DFT results

* NaThIr (space group Cmcm): r2SCAN+rVV10 mass density 8.89 g/cm3, energy of cohesion 5.50 eV atom⁻¹, Fermi-level density of states 0.692 per eV per atom
* rhombohedral Hf2In2N3Nb2 (space group R-3m): r²SCAN mass density 10.10 g/cm3, energy relative to the most stable decomposition products 53 meV per atom, energy of cohesion 6.12 eV atom⁻¹, Fermi-level density of states 0.27 per eV per atom
* tetragonal PbTe3 (space group I4/mcm): r2SCAN+rVV10 mass density 7.13 g/cm3, energy relative to the most stable decomposition products 123 meV per atom, energy of cohesion 2.78 eV atom⁻¹, Fermi-level density of states 0.67 per eV per atom
* tetragonal NiRhSn4 (space group P4/mmm): r²SCAN mass density 8.55 g/cm3, energy relative to the most stable decomposition products -2 meV per atom, energy of cohesion 4.13 eV atom⁻¹, Fermi-level density of states 0.38 per eV per atom
* ThRhSi3 (space group I4mm): r²SCAN mass density 7.93 g/cm3, energy relative to the most stable decomposition products -15 meV per atom, energy of cohesion 5.91 eV atom⁻¹, Fermi-level density of states 0.31 per eV per atom
* orthorhombic InOCl (indium oxychloride) (space group Pmmn): vdW-DF-cx mass density 4.58 g/cm3, energy relative to the most stable decomposition products -4 meV per atom; vs experiment: density 4.64 g/cm³
* tetragonal Cu4HSc2Si4 (space group P4mm), without spin polarization: r²SCAN mass density 5.17 g/cm3, energy of cohesion 4.40 eV atom⁻¹, Fermi-level density of states 0.229 per eV per atom
* Nd3Lu4Mg13 (space group P4/mmm): r²SCAN mass density 4.70 g/cm3, energy relative to the most stable decomposition products 7 meV per atom, Fermi-level density of states 0.57 per eV per atom
* Cu3CdZnIn (space group R3m): r²SCAN mass density 9.02 g/cm3, energy relative to the most stable decomposition products -1 meV per atom, energy of cohesion 2.83 eV atom⁻¹, Fermi-level density of states 0.21 per eV per atom
* monoclinic Ca4Cu2Si3Zn (space group P21/m): r²SCAN mass density 3.28 g/cm3, energy relative to the most stable decomposition products 16 meV per atom, energy of cohesion 3.60 eV atom⁻¹, Fermi-level density of states 0.19 per eV per atom
* cubic Dy3Ni6Si2 (space group Im-3m): r²SCAN mass density 9.04 g/cm3, energy relative to the most stable decomposition products -13 meV per atom, Fermi-level density of states 0.26 per eV per atom
* CoSn-type InNi: r²SCAN mass density 8.46 g/cm3, energy relative to the most stable decomposition products -33 meV per atom, energy of cohesion 3.75 eV atom⁻¹, Fermi-level density of states 0.42 per eV per atom
* trigonal PbO2 (lead(IV) oxide) (space group P-3m1): rev-vdW-DF2 mass density 8.86 g/cm3, energy relative to the most stable decomposition products 120 meV per atom; vs experiment: PbO2 (plattnerite (tetragonal), P42/mnm): density 9.4 g/cm³
* hexagonal BaCeN2 (space group P63/mmc): r2SCAN+rVV10 mass density 6.95 g/cm3, energy relative to the most stable decomposition products -117 meV per atom, energy of cohesion 5.39 eV atom⁻¹
* hexagonal Au2Th (space group P6/mmm): r²SCAN mass density 15.23 g/cm3, energy relative to the most stable decomposition products -62 meV per atom, energy of cohesion 5.04 eV atom⁻¹, Fermi-level density of states 0.53 per eV per atom
* tetragonal CGe2ThV2 (space group P4/mmm): GGA-PBE mass density 8.61 g/cm3, energy relative to the most stable decomposition products 15 meV per atom, energy of cohesion 5.97 eV atom⁻¹, Fermi-level density of states 0.67 per eV per atom